Calculated properties

Ni(iPr-amd)2 adsorbed on Ni/Si-terminated NiSi(111) precovered with 7.8 Ni per nm², 1.54 nm² cell, iPr-amd: N,N'-diisopropylacetamidinate by RPBE//rev-vdW-DF2 (remark: the same calculation in rev-vdW-DF2 missed its lab check on clean surfaces; the surface itself rearranges; close to its periodic image, so may depend on the cell's size; it binds differently on the clean surface) => change in E_ads with respect to the pristine surface (positive = less strongly bound) -0.42 eV
the reaction MoO(OH)Cl2* + H* → MoOCl2* + H2O* on Si-terminated Mo5Si3(110) by rev-vdW-DF2 (remark: this method missed its lab check; a bond is so stretched that an adsorbate may be little more than its pieces; close to its periodic image, so may depend on the cell's size; the barrier may be far too high, as the path may not begin at the reactant's lowest pose; only an estimate, as no saddle converged) => activation energy E_a (reference: reactants adsorbed separately) 1.92 eV
SiOCN glass (H atomic fraction 11%, model stoichiometry Si40O40N18C10H14), reaction Si-C + HCl → Si-Cl + H-C of one molecule with one Si-C bond, at one 1.98 Å bond picked for a low product, with the attacked Si bonded to 2 O, 1 N and 1 C, and the leaving C to 2 H and 2 Si at angles of 97°, 109° and 140° to the bond by transition-state theory on r²SCAN+rVV10 (remark: not checked against measurements; the glass is a bond-switching model; other bonds change too; no tunnelling or back reaction) => log10(A/s⁻¹) at 25 °C (ZPE term included in A) 12.9, decadic logarithm of the rate coefficient in s⁻¹ for a molecule in the site neighbouring the bond at 400 °C -1.5, log10(r/s⁻¹) for the per-bond rate r at 400 °C and an equilibrium gas pressure of 1 bar -4.0, log10(A/s⁻¹) at 400 °C (ZPE term included in A) 12.2, decadic logarithm of the rate coefficient in s⁻¹ for a molecule in the site neighbouring the bond at 900 °C 4.1, log10(r/s⁻¹) for the per-bond rate r at 900 °C and an equilibrium gas pressure of 1 bar 0.2
diamond cubic Si, sulfur–fluorine defect pair (S_Si–F_i), defect charge 0, near-Cs geometry, strictly C1 by HSE06 at r²SCAN's lattice => F–Si bond length at the defect (64-site supercell, single k-point) 1.624 Å, ⟨d(S–Si)⟩ (defect S, 3 neighbors, 64-site cell, 1 k-point) 2.307 Å
shorted metal-ferroelectric-metal structure of Pca2_1 Hf0.5Zr0.5O2(111) with Ru(0001) as top and bottom electrodes, 6 cation planes thick, ordered alloy, hcp Ru strained to fit the film, abrupt single-domain model, polarization counted from cubic fluorite, with Sc in place of all the outermost cations and 1/2 O removed for each outermost cation at its top interface, polarized toward the top interface, planes counted from the interface that the polarization points away from by r²SCAN+rVV10 (remark: not checked against measurements) => N(E_F) in cation plane 1 0.093 per eV per cation, N(E_F) in cation plane 2 0.0054 per eV per cation, N(E_F) in cation plane 3 0.00026 per eV per cation, N(E_F) in cation plane 4 0.00020 per eV per cation, N(E_F) in cation plane 5 0.0049 per eV per cation, N(E_F) in cation plane 6 0.068 per eV per cation
amorphous WO3, one N2 molecule, at one cell's lowest site, centred 3.02 Å from the nearest atom of the undisturbed glass, closest contact N to W 2.62 Å by PBE0-D3(BJ) on r²SCAN+rVV10 geometries (remark: not checked against measurements; a learned potential made the glass; its cells are open ones, with large voids) => energy of solution from the gas phase (negative if energetically favourable) -0.37 eV
thermal ALD of CuAl2 on Al-terminated θ-CuAl2(001) from [Cu(Me-amd)]2, then AlH(CH3)2, doses: 10 Pa for 2 s then 100 Pa for 10 s, with 5 s purges, Me-amd: N,N'-dimethylacetamidinate by a mean-field microkinetic model on rev-vdW-DF2 (worse than guessing on published processes) (remark: this model missed its lab check; growth from the precursor alone may be false; the precursor already loosens a ligand as it lands; the model has no sink for the precursor's carbon, so any that stays limits growth; saturation is unsure, as dense layers rebuild the surface; growth, off the film's composition, with solid AlN favoured; the co-reactant alone keeps depositing its own metal; the cycles swing, perhaps falsely, and their mean is taken) => net Cu gain per ALD cycle at a substrate temperature of 100 °C 3.8 atoms/nm²
monoclinic ZrO2, zirconium-site titanium (Ti_Zr), total magnetic moment 1 μB for q = -1 and 2 μB for q = -2 by DFT-r2SCAN (remark: one charge would lose its carrier to a band; from an extrapolated curve; such barriers missed their lab check, and real ones can be far lower) => classical electron-capture energy barrier from the crossing of the configuration-coordinate curves, initial charge -1 0.17 eV, ΔE_b for e⁻ capture (Marcus), initial charge state -1 0.18 eV
PF3-precovered (3.7 nm⁻²), Si-terminated Mo3Si(110) with adsorbed SiH2I, lateral cell area: 1.35 nm² by r²SCAN+rVV10//rev-vdW-DF2 (remark: the same calculation in rev-vdW-DF2 missed its lab check on clean surfaces; an adsorbed state may be short-lived) => change in E_ads with respect to the pristine surface (positive = less strongly bound) 0.20 eV
intermediate of the gas-phase ligand exchange Ti(CH3CH(CH3)O)4 + BH3 → TiH(CH3CH(CH3)O)3 + BH2OCH(CH3)2, on the singlet surface, new bonds made with the old ones still present by ωB97X-D3(BJ) => Ti-O bond length (bond that breaks during the reaction) 1.94 Å, Ti-O MBO (bond broken on reaction) 0.51, B-H bond length (bond that breaks during the reaction) 1.25 Å, B-H MBO (bond broken on reaction) 0.74, distance between the Ti and H atoms that become bonded in the reaction 2.10 Å, Mayer bond index of the Ti-H bond that the reaction creates 0.21
8-formula-unit perovskite SrZrO3 cell containing 1 Mg and 2 Ta in place of Zr atoms, minimum-energy configuration among those examined, no residual stress, sp. gr. P-1 by DD-PBE0 on r²SCAN+rVV10 geometries (remark: not checked against measurements) => calculated VBM–CBM gap 5.32 eV
[Sr(C4H5O6)(H2O)7]⁺(aq), dodecahedral, singlet, ligand bound by 1 carboxyl O, protonated at alcohol O ×2 and carboxyl O; ligand, in any protonation state: L-tartrate by B3LYP-D4/C-PCM with 12 explicit outer waters => mean strontium–carboxyl oxygen bond length 2.562 Å, average Sr–OH₂ bond length 2.670 Å, number of solute–outer water hydrogen bonds with the solute as donor 13, number of H-bonds accepted from outer-shell waters 9
beta-Ga2O3 (C2/m), F on O's site next to a vacancy of Ga, on the Ga site with 4 O neighbours at a mean 1.84 Å and the O site with 3 Ga neighbours at a mean 1.91 Å, net spin 3 μB at charge +1 and 2 μB at charge 0, in a metastable form at charge +1 by DD-r²SCAN => transition level ε(1+/0) measured from the VBM 1.29 eV, transition level ε(1+/0) measured down from the CBM 4.26 eV
(001) slab in vacuum with 10 cation layers cleaved from bulk α-PbO2-type GeO2 (space group Pbcn), hkl relative to a 4.3 Å × 5.3 Å × 4.8 Å cell, unpassivated by one-shot HSE06 on r²SCAN+rVV10 orbitals and geometries (remark: this method missed its lab check; the k-mesh can miss a band edge) => ionisation energy from the bulk band edge (mean of both faces) 9.93 eV
bare Cu(100) slab, C atom (in C6H16NSi; bonded to 3 H and C; one of 4 alike) of reacted SiH3(NiPr2) (split into C6H16NSi (on Cu) and H (on Cu)), surface coverage 0.99 nm⁻² by r²SCAN ΔSCF on r²SCAN+rVV10 geometries (remark: not checked against measurements; other products may be lower) => initial-state component of the C 1s binding-energy shift with respect to C bonded to 3 H and another C in the free SiH3(NiPr2) molecule (vacuum-referenced by adding the adsorbate-free surface's work function) 0.58 eV
HfSiO4 (I41/amd), La on Hf's site next to interstitial H, in its lowest form at each charge by DD-r²SCAN (remark: not checked against measurements) => transition level ε(1+/0) measured from the VBM 0.94 eV, dε(+1/0)/dP, referenced to the VBM 2 meV/GPa, pressure coefficient of E_C − ε(+1/0) 22 meV/GPa
m-HfO2, scandium–hydrogen defect pair (Sc_Hf–H_i), defect charge -1, electron spin 1/2, point symmetry ~C1 by r²SCAN on HSE06 geometries (remark: this charge is never the stable one) => total net spin on hydrogen atoms 0.17 electrons, total net spin on hafnium atoms 0.49 electrons, total net spin on oxygen atoms 0.32 electrons, total net spin on scandium atoms 0.02 electrons
rearranged form of fluorinated wurtzite ZnO(10-10), with F, recoil ejection of ZnF from the surface, kick along the outward normal to the group ZnF as a whole with ligands that it shared with its neighbours, which has 3 Zn-F, 1 Zn-O and 1 F-Zn bonds to the surface and whose Zn lies 1.34 Å below the highest atom, 1.34 nm² cell at 0 K, one trajectory after a recoil of 6.119 eV by r²SCAN molecular dynamics (remark: may be off, as the trajectory didn't conserve energy well) => angle between the ZnF2 velocity and the surface normal at the moment of escape 35 deg, surface-parallel component of the ZnF2 translational energy at escape 0.13 eV, rovibrational kinetic energy of ZnF2 as it clears the surface 0.73 eV, total kinetic energy of the slab atoms at the moment the ZnF2 comes clear 0.72 eV, maximum displacement magnitude among slab atoms when the ZnF2 has just cleared the surface 0.83 Å
amorphous InGaZnO4 generated with a cooling rate of 3 K/ps, O atom (bonded to 2 In and 2 Ga at 1.89 to 2.25 Å), quenched structure 6, no defects by HSE06 on r²SCAN geometries (remark: such values missed their lab check; a learned potential made the glass) => oxygen-17 quadrupolar coupling C_Q -2.49 MHz
β-Si3N4, hafnium–silicon defect pair (Hf_Si–Si_N), charge -2, spin 1/2, on the N site with 3 Si at a mean 1.74 Å, about C1 symmetry, nucleus: N with 3 Si at 1.70 to 1.83 Å, 2.73 Å from the atom with the most spin by r²SCAN on HSE06 geometries (remark: in a test radical the isotropic part was over 25% off the all-electron value) => isotropic part of the nitrogen-14 hyperfine tensor 3.18 MHz, ¹⁴N anisotropic hyperfine constant b (A∥ = a + 2b) 1.49 MHz
C on O's site with added H near the interface of amorphous HfO2 on amorphous InGa3Zn2O8, 0.1 Å into the amorphous HfO2 from interface 1 by DFT-HSE06 (remark: one site in one model; includes a wider rearrangement of the stack; the passivant doesn't stay bonded at the defect; not checked against measurements) => binding energy E_b referenced to an isolated H atom, positive for a bound state, for the Fermi level at the valence band maximum of amorphous InGa3Zn2O8 4.96 eV, binding energy of H relative to a free H atom (positive if bound), Fermi level at midgap of amorphous InGa3Zn2O8 3.53 eV, E_b(H) at E_F = E_C of a-InGa3Zn2O8 (vs. free H atom, E_b > 0 means bound) 2.10 eV
amorphous Ru36W24N40, melt-quenched by LDA on PBEsol geometries (remark: a learned potential made the glass) => density of states at the Fermi energy N(E_F) 0.53 states/(eV atom)
amorphous indium gallium zinc oxide with an atomic ratio of In:Ga:Zn = 10:1:1, O atom (bonded to 2 In and 1 Ga; 2.63 Å from the defect) at an O vacancy with one H 2.3 Å away (charge -1; as H on metal; the missing O was bonded to 3 In; the metals nearest to the vacant site are In at 1.5 Å, In at 1.9 Å, In at 2.3 Å, In at 3.1 Å and In at 3.5 Å) by DFT-r2SCAN (remark: such values missed their lab check; a learned potential made the glass; it may ionize in a larger cell; metals trap two of the electrons, and in HSE06 such forms are almost never as stable as charge +1) => oxygen-17 quadrupolar coupling C_Q -4.56 MHz, quadrupolar asymmetry parameter η_Q 0.65
polar orthorhombic (Pca21) HfO2 with Ca on 3.12% of the cation sites and Ta on 6.25% of the cation sites, σ = 0, Hf29Ta2CaO64 SQS (one configuration), homogeneous P reversal through Pbcm, O anions traversing the metal planes by r²SCAN+rVV10 => V‡ per cation site 32.36 Å^3, calculated VBM–CBM gap (at the transition state) 4.24 eV